HSE gives a gallium-on-nitrogen antisite defect (Ga_N) in wurtzite gallium nitride in P63mc, #186 (charge +3, spin 1/2, about Cs symmetry, nucleus: Ga with 3 N at 1.85 to 1.99 Å and 1 Ga at 2.39 Å, 2.39 Å from the atom with the most spin, mean of 2 alike) (remark: this charge is never the stable one; the isotropic part lacks core polarization) an isotropic hyperfine parameter a(⁶⁹Ga) of 50.5 MHz and an anisotropic part (A∥ − a_iso)/2 of the ⁶⁹Ga hyperfine interaction of 17.3 MHz. DD-PBE0 on HSE06 geometries predicts that a gallium vacancy defect (Vac_Ga) in zinc-blende gallium phosphide (charge -2, spin 1/2, about C3v symmetry, nucleus: Ga with 4 P at 2.36 to 2.39 Å, 2.36 Å from the atom with the most spin, mean of 3 alike) (remark: the isotropic part lacks core polarization) has an isotropic hyperfine parameter a(⁶⁹Ga) of -34.2 MHz and an anisotropic part (A∥ − a_iso)/2 of the ⁶⁹Ga hyperfine interaction of 2.63 MHz. PBEsol on HSE06 geometries gives a gallium vacancy defect (Vac_Ga) in beta-gallium(III) oxide in C2/m, #12 (charge 0, spin 1/2, on the Ga site with 4 O at a mean 1.84 Å, about C1 symmetry, nucleus: Ga with 4 O at 1.80 to 1.99 Å, 2.76 Å from the atom with the most spin) (remark: this charge is never the stable one; the isotropic part lacks core polarization) an isotropic hyperfine parameter a(⁶⁹Ga) of -30.2 MHz and an anisotropic part (A∥ − a_iso)/2 of the ⁶⁹Ga hyperfine interaction of 1.54 MHz. PBEsol on HSE06 geometries predicts that an indium vacancy defect (Vac_In) in IGZO in P2/m, #10 (Ga and Zn ordered in rows, charge -2, spin 1/2, on the In site with 6 O at a mean 2.19 Å, about Cs symmetry, nucleus: Ga with 5 O at 1.87 to 2.17 Å, 4.8 Å from the atom with the most spin, mean of 2 alike) (remark: the isotropic part lacks core polarization) has an isotropic hyperfine parameter a(⁶⁹Ga) of -7.94 MHz and an anisotropic part (A∥ − a_iso)/2 of the ⁶⁹Ga hyperfine interaction of 0.35 MHz. r²SCAN on HSE06 geometries predicts that a complex of interstitial hydrogen and an arsenic vacancy defect (H_i–Vac_As) in ZB gallium arsenide (charge -1, spin 1/2, about C1 symmetry, nucleus: Ga with 3 As at 2.48 to 2.50 Å and 1 H at 2.56 Å, with the most spin) (remark: this charge is never the stable one; the isotropic part lacks core polarization; in a test radical the isotropic part was over 25% off the all-electron value) has an isotropic hyperfine parameter a(⁶⁹Ga) of 2162 MHz and an anisotropic part (A∥ − a_iso)/2 of the ⁶⁹Ga hyperfine interaction of 70.1 MHz. PBEsol on HSE06 geometries gives Ga on In's site next to a vacancy of In in bixbyite In2O3 in Ia-3 (charge 0, spin 1/2, on the In site with 6 O at a mean 2.19 Å and the In site with 6 O at a mean 2.19 Å, about C1 symmetry, nucleus: Ga with 5 O at 1.88 to 2.12 Å, part of the defect, 3.3 Å from the atom with the most spin) (remark: the isotropic part lacks core polarization) an isotropic hyperfine parameter a(⁶⁹Ga) of -2.93 MHz and an anisotropic part (A∥ − a_iso)/2 of the ⁶⁹Ga hyperfine interaction of 0.27 MHz. PBEsol on HSE06 geometries predicts that a complex of substitutional zinc and substitutional gallium (Zn_Si–Ga_Si) in diamond cubic silicon in Fd-3m, #227 (charge 0, spin 1/2, about Cs symmetry, nucleus: Ga with 3 Si at 2.36 to 2.38 Å, part of the defect, 4.12 Å from the atom with the most spin) (remark: probably depends on the cell's size; the isotropic part lacks core polarization) has an isotropic hyperfine parameter a(⁶⁹Ga) of -7.84 MHz and an anisotropic part (A∥ − a_iso)/2 of the ⁶⁹Ga hyperfine interaction of 6.47 MHz.